DFT results

According to PBEsol + Landauer transport, C at the Σ11 STGB (boundary plane (332), tilt axis [1-10]) in fcc Cu (interstitial, 3.34 solute atoms per nm²) (remark: the same calculation in r2SCAN missed its lab check on pure metals' clean boundaries; may not be converged) has a specific resistance added to the clean boundary's of 0.182 fΩ m², a specific resistance of 0.364 fΩ m², a mean electron reflection probability of 29.0 % and a Landauer conductance per area of 0.7968 ×10¹⁵ S/m². According to scalar-relativistic r²SCAN, an isolated neutral F–S atom pair (lowest electronic state found, spin-unrestricted) has an expectation value of S² (0.8 Å apart) of 0.76, an expectation value of S² (0.9 Å apart) of 0.76, an expectation value of S² (1 Å apart) of 0.76, an expectation value of S² (1.1 Å apart) of 0.76, an expectation value of S² (1.2 Å apart) of 0.76 and an expectation value of S² (1.3 Å apart) of 0.76. According to r2SCAN meta-GGA, a Zn atom (bonded to 4 O; 3.45 Å from the defect) at an O vacancy (charge +2; the missing O was bonded to 2 Ga and 1 Zn; nearest metals Zn at 1.6 Å, Ga at 2.4 Å, Ga at 2.7 Å, Zn at 3.5 Å and Ga at 3.5 Å) in amorphous mixed oxide of indium, gallium and zinc in the atomic proportions 2:3:1 (remark: not checked against measurements; a learned potential made the glass; without the cell's charged background, about 0.2 eV higher per unit of positive charge; with the core hole its sign may differ) has an initial-state Zn 1s binding-energy shift (relative to its element's mean in the defect-free film) of 0.11 eV and an initial-state Zn 1s binding-energy shift (relative to the same atom without the defect) of 0.00 eV. At the ωB97M-V//ωB97X-D3(BJ) level, the gas-phase dissociation PhOMe → Ph + OCH3 (parent molecule: anisole) (remark: not checked against measurements) shows a bond dissociation energy at 0 K of 4.30 eV. At the PBE0-D3(BJ)/SMD//B3LYP-D4 level, the aqueous reaction H7F2N3Si3 (SMILES F[Si]1(F)N[SiH2]N[SiH2]N1) + H2O → SiF2(OH)(NHSiH2NHSiH2NH2) (undissociated molecules at 1 mol/L in pure water, no explicit solvent) (remark: checked against only a few measurements) shows a Gibbs energy of reaction at 25 °C of -31.9 kJ/mol. According to PBE0-D3(BJ)//ωB97X-D3(BJ), electron-impact production of H⁺ from gaseous ScH with neutral Sc and 2 free electrons in the final state (remark: not checked against measurements; a ground state's spin is unsure) has a thermochemical threshold energy at 0 K of 15.94 eV. According to r²SCAN+rVV10, HfF4 adsorbed on Co(0001), with a full layer of H in fcc hollows (coverage 1.19 per nm², intact) has a net Bader charge on the adsorbate of -0.06 e, a work function change on adsorption of 0.43 eV and a magnitude of the adsorbate's Hirshfeld spin moment of 0.00 μB. According to HSE06-D3(BJ)//r²SCAN+rVV10, the reaction SiHCl3(g) → SiHCl2* + Cl* (dissociative adsorption; SiHCl2 goes to the Ge atom and Cl to the Si atom) at the two atoms of one dimer (bare Si and bare Ge) on H-terminated Si₀.₅Ge₀.₅(001)-(2×1) apart from the reaction site, pseudomorphically strained to Si (−2.0%) (2.36 nm² cell) (remark: r2SCAN+rVV10 missed its lab check on barriers; a barrierless path may exist; one random arrangement of the alloy) has an activation barrier (from the adsorbed state) of 0.33 eV, a transition-state energy (relative to the separated reactants) of -0.30 eV, a reverse barrier of 2.07 eV and an overall barrier (largest rise from any state to a later one) of 0.33 eV. At the ωB97M-V//ωB97X-D3(BJ) level, gaseous MoCp(allyl) (name: (allyl)(cyclopentadienyl)molybdenum) (remark: a ground state's spin is unsure) shows an electronic energy of the singlet relative to the triplet of 0.05 eV. According to r²SCAN+rVV10 on r²SCAN geometries, one impact of a neutral 36 eV Ar atom on graphite cut parallel to the (0001) plane (incident along the normal, aimed at a point 0.1 Å from the middle of the widest gap between the top atoms, on a line that passes 1.32 Å from C at the top and 1.36 Å from C at the top, slab at 0 K, at the moment of the greatest force on the projectile) (remark: not checked against measurements; one trajectory, not a mean) has a potential energy (relative to the slab at rest and the projectile far away) of 19.85 eV. According to r²SCAN ΔSCF on r²SCAN+rVV10 geometries, an N atom (in C6H15HfN2; bonded to 2 C and Hf, and to Hf of the surface; N-C 1.47 to 1.49 Å, N-Hf 2.16 Å, N-surface Hf 2.49 Å) of the adsorbed product of the step O-Hf(NEtMe)3* → O-Hf(NEtMe)(NMeCHMe)* + HNEtMe (earlier: Hf(NEtMe)4 binds at O-H and loses NEtMe as HNEtMe) on hydroxylated m-HfO₂(-111) slab with 2.3 singly coordinated and 2.3 bridge-bonded OH groups per nm² of surface (coverage 0.76 per nm²) (remark: not checked against measurements; the product may have lower forms) has a core-level N 1s binding-energy shift (relative to N bonded to 2 C and Hf in gaseous Hf(NEtMe)4) of 0.48 eV, an initial-state part of the N 1s shift (relative to N bonded to 2 C and Hf in gaseous Hf(NEtMe)4) of 1.47 eV and a final-state (screening) part of the N 1s shift (relative to N bonded to 2 C and Hf in gaseous Hf(NEtMe)4) of -0.99 eV. According to spin-polarized r²SCAN+rVV10 on geometries relaxed without spin, a short-circuited IrO₂(100)/Hf₀.₅Zr₀.₅O₂(001)/IrO₂(100) capacitor with a polar Pca2_1 film and O-terminated electrodes (8 cation planes thick, ordered alloy, rutile IrO2 strained to fit the film, abrupt single-domain model, polarization counted from cubic fluorite, polarized from bottom to top, with one O vacancy in the outermost layer at the top interface, one per 79 Å², neutral cell) (remark: not checked against measurements; the film became distorted at an interface) has a vacancy formation energy (relative to O2 at 0 K, uncorrected) of 3.19 eV.